{"compound": "gas-phase dissociation AlHMe2 → AlMe2 + H", "method": "PBE0-D3(BJ)//ωB97X-D3(BJ)", "remark": "not checked against measurements", "bond dissociation energy (BDE) at 0 K [eV]": 3.41}